At the r2SCAN meta-GGA level, Pb<sub>2</sub>MgO<sub>5</sub> (Cmcm, no. 63) shows an effective electron mass in the c direction of 0.20 m₀, an effective mass of electrons along the crystallographic a axis of 0.24 m₀ and an electron effective mass m<sub>e</sub>* along the b direction of 0.24 m₀.
According to r²SCAN+rVV10, tin(II) selenide (Cmcm, no. 63) has an electron effective mass m<sub>e</sub>* along the b direction of 0.31 m₀, an effective mass of electrons along the crystallographic a axis of 0.31 m₀ and an effective electron mass in the c direction of 1.0 m₀.
At the r²SCAN+rVV10 level, K<sub>2</sub>Cd<sub>2</sub>SeS<sub>2</sub> (C2/m, no. 12) shows an electron effective mass m<sub>e</sub>* at 22° to [101] of 0.21 m₀, an electron effective mass m<sub>e</sub>* along the b direction of 0.29 m₀ and an electron effective mass m<sub>e</sub>* at 12° to [10−1] of 0.37 m₀.
According to r2SCAN meta-GGA, YCd<sub>2</sub>SbO<sub>6</sub> (R3, no. 146) has an electron effective mass in the ab plane of 0.30 m₀ and an effective electron mass in the c direction of 0.33 m₀.